At the HSE06 level, oxygen vacancy (V_O) in the vicinity of the GeO2/Ge(111) interface (a-GeO2 side, 3.6 Å from interface 1, site with 2 Ge nearest neighbors) (remark: one site in one model; one charge is only metastable; this method missed its lab check) shows a (0/-2) charge transition level above the a-GeO2 VBM of 4.80 eV, an energy from the 0/-2 transition level up to the amorphous GeO2 CBM of 0.39 eV, a thermodynamic charge-state transition energy (-1/-2) from the top of the germanium valence band of 1.19 eV, a distance of the (-1/-2) trap level below E_C of Ge of -0.53 eV, a (-1/-2) charge transition level above the a-GeO2 VBM of 4.60 eV and an energy from the -1/-2 transition level up to the amorphous GeO2 CBM of 0.59 eV. At the DD-r2SCAN level, an Ir substitutional on Ga in GaP (μ_tot(q = +2) = 0 μB, μ_tot(q = +1) = 1 μB) (remark: such values missed their lab check) shows a vertical emission energy for radiative capture of an electron by the defect in charge state +2 of 1.92 eV, a vertical electron photoionization energy of the defect in charge state +1 of 2.28 eV, an E_em for hole capture at q = +1 (vertical, if radiative) of 0.07 eV and a vertical absorption energy for exciting a valence band electron to the defect at charge +2 of 0.43 eV. At the PBE0-D3(BJ)/SMD//B3LYP-D4 level, the aqueous cleavage of the Si-Si bond of SiF3-SiH2PH2 (a cluster model of phosphorus-doped silicon) by OH⁻ (3 further explicit waters, etchant at 1 mol/L, associative path) (remark: this method missed its lab check) shows a ΔG‡ at 25 °C (maximum rise in G from the reactants or any prior minimum) of 67.3 kJ mol⁻¹ and a log10 of the pseudo-first-order Eyring rate constant per bond in s⁻¹ at 25 °C and 1 mol/L etchant of 1.0. According to HISS, interstitial H in amorphous InGaZnO4 (168-atom sample no. 8, Fermi level at the conduction band minimum, against ½H2) (remark: a learned potential made the glass; the activation energy is too high, to judge by measurements; corrected for the glass's own relaxation) has a sum of the lowest formation energy and the long-range migration barrier, charge +1 of 0.68 eV. At the r2SCAN+rVV10//rev-vdW-DF2 level, the reaction SiH3CH3* → SiH2CH3* + H* on Si-terminated MnP-type RhSi(011) (axes b < a < c) precovered with 8.8 CH3 per nm² (slab area 1.58 × 10⁻¹⁴ cm² per cell) (remark: the same calculation in rev-vdW-DF2 missed its lab check on clean surfaces' barriers; the layer rearranges into a lower form than its reference; the layer has a lower arrangement that the search missed; the barrier may be too high, as the path starts above the reactants' lowest state; counts from the reactant's rearranged layer; the top may be too high, as its layer is in a higher form than the reactant's; the search may have missed a lower arrangement of the layer) shows an activation barrier relative to the adsorbed reactant of 1.21 eV. At the HSE06 at r2SCAN's lattice level, Al on Sc's site next to interstitial H in cubic Sc2O3 (Ia-3) (charge +1, C1 symmetry, local vibrational mode: the 3rd highest of 3, a bend or wag of H across its bond to O) shows a harmonic wavenumber ν̃ of 888 cm-1. According to r²SCAN, an O atom (bonded to 3 In and 1 Zn at 2.11 to 2.20 Å) in amorphous In-Ga-Zn-O (In:Ga:Zn = 2:1:1) (non-defective cell, melt-quench realization 8) (remark: such values missed their lab check; a learned potential made the glass) has a ¹⁷O quadrupole coupling constant (C_Q) of -0.96 MHz and a η (EFG) of 0.80. At the HSE06 level, a pair made of an Al substitutional on Hf and a La substitutional on Hf in monoclinic HfO2 (P2_1/c, #14) (spin-1/2 center with charge -1 and roughly C1 symmetry) (remark: this charge is never the stable one) shows a total aluminum spin population of 0.00 electrons, a total hafnium spin population of -0.03 electrons, a total lanthanum spin population of 0.01 electrons and a total oxygen spin population of 1.01 electrons. At the r²SCAN level, interstitial O near the interface of amorphous ZrO2 on amorphous Al2O3 (5.3 Å into the amorphous ZrO2 from interface 1, bonded to 3 Zr at charge +2, bonded to 3 Zr at charge -2) (remark: one site in one model; the glass itself may hold the carrier; the defect moves or rebonds away from this site; not converged with the cell's size; its depth differs with its charge; the same calculation in HSE06 missed its lab check) shows a (+2/0) charge transition level above the a-ZrO2 VBM of 0.05 eV. According to HSE06 on r2SCAN geometries, an O atom (bonded to 4 In at 2.17 to 2.31 Å) in amorphous In2O3 (defect-free, quenched sample 6) (remark: such values missed their lab check; a learned potential made the glass) has a ¹⁷O quadrupole coupling constant (C_Q) of -1.93 MHz. At the r²SCAN level, an O atom (bonded to 2 In and 1 Ga; 3.95 Å from the defect) at interstitial H (charge +1; as a hydroxyl; nearest metals Ga at 2.5 Å, Ga at 2.7 Å, Ga at 2.7 Å, In at 2.7 Å and Ga at 3.3 Å) in amorphous InGaO_x (In/Ga = 1/2) (remark: not checked against measurements; a learned potential made the glass; without the cell's charged background, about 0.2 eV higher per unit of positive charge; with the core hole its sign may differ) shows an initial-state O 1s core-level shift (CLS) from the mean O binding energy in the defect-free film of -0.54 eV and an O 1s BE shift (initial state only, same atom, defective minus pristine) of 0.04 eV. According to r2SCAN+rVV10, the reaction Sn-O-H* + SiMe3(NMe2) → Sn-O-SiMe3* + HNMe2 (next cycle's ligand exchange; following O-H* + SnCl4 → O-SnCl3* + HCl and then O-SnCl3* + H2O → O-SnCl2(OH)* + HCl and then O-SnCl2(OH)* + H2O → O-SnCl(OH)2* + HCl and then O-SnCl(OH)2* + H2O → O-Sn(OH)3* + HCl; the grafted Sn is bonded to one O and one OH of the surface) on α-cristobalite SiO2(101) with 4.9 single silanols per nm² (1.63 nm² cell) (remark: this method missed its lab check on barriers; a barrierless path may exist; a higher saddle may lie on the way; the reference surface relaxed to a lower form; the saddle covers only a later part of the step; the starting fragment isn't quite the equation's) has a forward energy barrier from the beginning of the minimum-energy path of 0.68 eV and a transition-state energy relative to the separated reactants of -0.46 eV. At the DD-r2SCAN + one-dimensional multiphonon theory with HSE06 coupling level, a pair made of N at an interstitial site and O at an interstitial site in Si (μ_tot(q = +1) = 0 μB, μ_tot(q = 0) = 1 μB) (remark: one charge is never the lowest (negative U); one vibration describes it poorly; the carrier changes its orbital on the way; from an extrapolated curve; other routes probably dominate; such values missed their lab check badly, and real capture can be far faster) shows a direct MPE electron capture cross section at 300 K (initial charge +1) of 7.2e-15 cm². At the HISS level, dangling bond on a silicon atom with two Si and one O nearest neighbors, in the vicinity of the HfSiO4/Si(001) interface (0.6 Å into the Si from interface 2, the lower (001) face of Si against HfSiO4, total charge 0, reaction: Si-H → bare Si + H on a nearby anion) (remark: one path at one site in one model; the same calculation in HSE06 missed its lab check) shows a forward reaction barrier of 2.65 eV, an E_TS − E_FS of 0.64 eV and an energy of the final state relative to the initial state of 2.01 eV. According to r²SCAN, an O atom (bonded to 2 In and 1 Zn; 1.77 Å from the defect) at interstitial H (charge +1; as a hydroxyl; nearest metals Zn at 2.3 Å, In at 2.4 Å, In at 2.4 Å, In at 2.6 Å and In at 3.7 Å) in amorphous InZnO_x (In/Zn = 5/1) (remark: such values missed their lab check; a learned potential made the glass) has a ¹⁷O quadrupole coupling constant (C_Q) of 4.12 MHz and a η (EFG) of 0.18. At the RPBE level, diffusion of the pair of substitutional Cl and a vacancy on Si sites along the (103)[010] symmetric tilt grain boundary in C11b WSi2 (remark: not checked against measurements) shows an E_seg relative to the same defect in bulk WSi2 (negative = bound) of -1.61 eV. According to harmonic transition-state theory on optB88-vdW//rev-vdW-DF2, the reaction Ru(tmm)(CO)3* → Ru(tmm)(CO)2* + CO* on Ru(10-15) precovered with 11.8 H per nm² (1.69 nm² cell, tmm: trimethylenemethane) (remark: the same calculation in rev-vdW-DF2 missed its lab check on clean surfaces' barriers; may be too fast, as any rise to the separated fragments isn't counted) has a log10 of the reactive sticking coefficient at 300 °C, neglecting site blocking by the layer of 0.0. At the r²SCAN level, interstitial H in amorphous In-Mg oxide (In:Mg = 5:1) (145-atom sample no. 6) (remark: a learned potential made the glass; not checked against measurements; the RPA puts such levels lower in energy; the trap may ionise in a larger cell) shows an energy of the conduction band minimum relative to the (+1/-1) transition level, between each charge state's most favourable site of -1.19 eV. According to HSE06+D3(BJ), Mo on Si's site near the interface of amorphous SiO2 on monolayer MoS2 (4.2 Å into the amorphous SiO2 from interface 2, at a site bonded to 4 O) (remark: one site in one model) has a total spin moment in charge state 0 of 2 μB, a d_min of the Mo atom (bond to O, q = 0) of 1.867 Å, an intrinsic atomic orbital charge, Mo atom, q = 0 of 1.68 e and a peak single-atom spin from Hirshfeld population analysis, on Mo, in the 0 charge state of 1.57 μB. At the r2SCAN+rVV10 level, layered hexagonal AlN alloyed with Mg and Mo (37.5% and 12.5% of the cation sublattice, respectively), flat layers imposed (no applied stress, one SQS realization with cell contents Al24Mg18Mo6N48) (remark: the same calculation in HSE06 missed its lab check; a structure wasn't relaxed in its final electronic state; a structure has almost no gap, so the k-mesh may be too coarse) shows a computed energy band gap (counting any defect levels) of 0.06 eV. At the optB88-vdW//rev-vdW-DF2 level, the reaction Mo((CH3)3CN)2(N(CH3)2)2* → Mo(CH3C(CH2)(CH3)N)((CH3)3CN)(N(CH3)2)2* + H* on Si-terminated tetragonal MoSi2(112) precovered with 4.8 H per nm² (slab area 1.65 × 10⁻¹⁴ cm² per cell) (remark: the same calculation in rev-vdW-DF2 missed its lab check on clean surfaces' barriers) shows an activation barrier relative to the adsorbed reactant of 1.93 eV and an apparent activation barrier, referenced to the gas-phase reactant of -1.05 eV. At the PBE0-D3(BJ)//ωB97X-D3(BJ) level, the gas-phase ion-pair formation e⁻ + Cu(acac)(C2Me2) → Cu(C2Me2)⁺ + acac⁻ + e⁻ (C2Me2: 2-butyne, acac: acetylacetonato) (remark: not checked against measurements) shows an E_th (thermochemical, 0 K) of 7.50 eV. At the r2SCAN ΔSCF on r2SCAN+rVV10 geometries level, a C atom (bonded to 2 H, N and C; one of 2 alike) of intact adsorbed HNEt2 on bare Cu(111) (coverage 1.14 per nm²) (remark: not checked against measurements) shows an initial-state part of the C 1s shift (relative to C bonded to 2 H, N and C in gaseous HNEt2, after adding the adsorbate-free surface's work function) of 1.62 eV. At the r²SCAN level, one additional H atom incorporated in an amorphous Ta75Si25 matrix (saddle point that sets the percolation threshold energy in one cell, nearby Ta at 1.84, 1.87 and 1.87 Å) (remark: a learned potential made the glass) shows an ω_im of H in the fixed host, lowest of three modes of 733 cm-1, a median of the three hydrogen vibration frequencies in the frozen-host approximation of 1345 cm-1 and a H vibrational frequency (frozen host, highest of three modes) of 1950 cm-1. According to HSE06, Mg on Si's site next to interstitial C in 4H-SiC (P63mc) (4H polytype, charge -1, spin 1/2, on the quasi-cubic site of Si, about Cs symmetry, nucleus: C with 4 Si at 1.88 to 1.91 Å, 2.7 Å from the atom with the most spin, mean of 2 alike) has an isotropic ¹³C hyperfine coupling constant of 52.1 MHz, an anisotropic ¹³C HFC A_aniso (A∥ = A_iso + 2A_aniso) of 4.51 MHz, an atomic spin population (Voronoi partitioning) of 0.048 electrons, a s contribution to the site's PAW-sphere spin magnetisation of 0.008 electrons and a p contribution to the site's PAW-sphere spin magnetisation of 0.025 electrons. At the transition-state theory on rev-vdW-DF2//r2SCAN+rVV10 level, the etch step CF4(g) → CF3 (on 1 O and 1 Zr) + F (on 2 Zr) (CF4 breaking its C-F bond) on clean monoclinic ZrO2(001) surface (simulation box with 1.07 nm² in-plane area) (remark: not checked against measurements; the surface is metastable, as it has a lower form) shows a log10 of the reaction rate per free site in s⁻¹ from the gas phase at 1 Torr and 25 °C of -18.8, a log10 of the reaction rate per free site in s⁻¹ from the gas phase at 1 Torr and 250 °C of -9.9, a log10 of the reaction rate per free site in s⁻¹ from the gas phase at 1 Torr and 600 °C of -4.9, a log10 of the elementary-step rate constant in s⁻¹ from the adsorbed state at T = 25 °C of -11.4 and a log10 of the elementary-step rate constant in s⁻¹ from the adsorbed state at T = 250 °C of -1.3. According to r2SCAN+rVV10, La,W-codoped polar orthorhombic ZrO2 (Pca2₁) with 12.5% La and 6.25% W on the cation sites (0 GPa, one Zr26La4W2O64 quasirandom supercell, spatially uniform +P to −P switching, tetragonal pathway) (remark: not checked against measurements; the tetragonal structure is distorted) has an E_reversed − E_initial (dopants fixed in place) of -10.4 meV per formula unit and a c-axis spontaneous polarization, half the polarization change on switching of 39.5 μC/cm². According to RPBE on rescaled PBEsol geometries, a free-standing 0.59 nm diameter [100] nanowire of Ni (Fm-3m) (9 atoms per repeat) has a DOS at E_F of 2.29 states/(eV atom). According to CCSD(T)//ωB97X-D3(BJ), the gas-phase dissociative ionization e⁻ + AsMe2(NEtMe) → AsMe2⁺ + NEtMe + 2 e⁻ (remark: not checked against measurements) has an E_th (thermochemical, 0 K) of 10.34 eV. According to G0W0@ωB97X-D3(BJ)//ωB97X-D3(BJ), gaseous Nb(OH) (name: hydroxoniobium) (remark: not checked against measurements) has an ionization energy of occupied level 7, counted from the highest, degenerate levels grouped of 29.6 eV, an ionization energy of occupied level 8, counted from the highest, degenerate levels grouped of 37.6 eV, an ionization energy of occupied level 9, counted from the highest, degenerate levels grouped of 38.4 eV and an ionization energy of occupied level 10, counted from the highest, degenerate levels grouped of 39.4 eV. According to r²SCAN, a vacancy on the Sb sublattice in GaSb (charge +1, atom: Ga with 3 Sb at 2.60 to 2.61 Å, 3.2 Å from the defect) has a ground-state Bader charge of Ga of 0.31 e and a shift in the QTAIM atomic charge of Ga from its value in the defect-free crystal of 0.00 e. According to one-shot HSE06 on r2SCAN+rVV10 orbitals and geometries, a vacuum-separated HfO2 (111) slab containing 6 cation layers and constructed from the monoclinic structure (space group P21/c) (unpassivated, 1 Ti on Hf sites per 49 Å² surface cell, dopants in the subsurface cation layer) (remark: not checked against measurements) has a solution energy relative to rutile TiO2 and monoclinic HfO2 of 0.210 eV per Ti.